Simulation summary

We ran optPBE-vdW on a neutral C antisite on the S site in Hf4C3S (R-3m) (32-atom host supercell) and found that its N(E) within ~0.4 eV of EF is 0.222 states/eV per atom. When a neutral La-site vacancy in La2Pd4Ge3Si (P-4m2) (30-atom host supercell) is calculated with r2SCAN meta-GGA, the N(E) within ~0.4 eV of EF is 0.491 states/eV per atom. We ran r2SCAN+rVV10 on neutral N in an interstitial position in RhBi4 (C2/m) (30-atom host supercell) and found that its N(E) within ~0.4 eV of EF is 0.480 states/eV per atom. When S incorporated on the O sublattice in Y6In2CO (Fm-3m) (on 1 of 4 sublattice sites) is calculated with DFT (PBEsol), the N(E) within ~0.4 eV of EF is 0.401 states/eV per atom. We ran r2SCAN+SOC on Cu incorporated on the Sc sublattice in NaCl-type ScS (on 1 of 16 sublattice sites) and found that its N(E) within ~0.4 eV of EF is 0.490 states/eV per atom. We ran r2SCAN meta-GGA on Co3Ni4Al7 (P4mm) (remark: doubtful: a missing or small moment may come from starting with too little spin, or none) and found that its N(E) within ~0.4 eV of EF is 0.468 states/eV per atom. When a neutral S-site vacancy (site 3 of 7) in W3VS7Se (Pm) (24-atom host supercell) is calculated with r2SCAN+D3(BJ), the N(E) within ~0.4 eV of EF is 0.209 states/eV per atom, the near-EF spin polarization is -16.30 %, the net magnetic moment of the simulation cell (spin only) is 1.553 μB and the largest atomic spin magnetic moment is 0.905 μB. We ran DFT (PBEsol) on Au4Ga3Sn3 (P3m1) (remark: doubtful) and found that its N(E) within ~0.4 eV of EF is 0.356 states/eV per atom. We ran DFT (PBEsol) on Cr incorporated on the Re sublattice in Li2ReO3 (R-3c) (on 1 of 8 sublattice sites) (remark: doubtful) and found that its N(E) within ~0.4 eV of EF is 0.247 states/eV per atom, its near-EF spin polarization is 22.44 %, its net magnetic moment of the simulation cell (spin only) is 5.194 μB and its largest atomic spin magnetic moment is 2.512 μB. When Ru2Co3Al5 (P4/mmm) is calculated with DFT (PBEsol), the N(E) within ~0.4 eV of EF is 0.554 states/eV per atom. We ran vdW-DF-cx on Sn4GeSi7 (Cm) and found that its N(E) within ~0.4 eV of EF is 0.092 states/eV per atom. We ran DFT (PBEsol) on Ga incorporated on the Ge sublattice (site 1 of 8) in TaNb2MoGe8 (Pm) (on 1 of 16 sublattice sites) and found that its N(E) within ~0.4 eV of EF is 0.524 states/eV per atom.